Calculated properties

| Formula | Functional | Valence band offset E_v(ZnCN2) − E_v(GaAs) [eV] | Conduction band offset E_c(ZnCN2) − E_c(GaAs) [eV] |
|---|---|---|---|
| tetragonal ZnCN2(110)/cubic GaAs(110) heterointerface | r2SCAN+rVV10 with HSE06 band edges | -2.07 | 1.55 |